First-principles data

Formula  Symmetry  Functional  Heat of formation [eV atom⁻¹]  experiment
epsilon-InSe  -  PBE+D3(BJ)  -0.49  InSe (phase not stated): formation enthalpy = -28 kcal/mol (298 K)
hexagonal MoN  P6_3/mmc  LDA  -0.80  MoN (phase not stated): formation enthalpy = -17 kcal/mol